DFT results

Compound  Symmetry  Method  Remark  Effective mass of electrons [m_e]
Sr₄Sb₂O  I4mm  DFT-PBEsol  -  0.20
Al2BPAs2  P3m1  rSCAN  -  0.17
B₈P₅Sb₃  Pm  DFT-r2SCAN  doubtful  0.36
Cd₃Zn₂S₃Te₂  R3m  DFT-HSE06  -  0.15